DFT results

- B substituting for Si at the (211) twin boundary in C11b MoSi2, Si-site substitution at the loosest site, GB area per solute 0.85 nm²: r²SCAN (remark: not checked against measurements) segregation energy from a substitutional site in bulk MoSi2 (negative if bound) -0.21 eV